{"compound": "K2O6BrCl", "space_group": "R3m", "method": "r²SCAN", "calculated bandgap energy [eV]": 4.8}
{"compound": "chalcopyrite silver gallium telluride", "method": "LDA", "remark": "doubtful: the gap is so narrow that the bands may be inverted", "hole eff. mass (directional harmonic avg.) [m_0]": 0.073}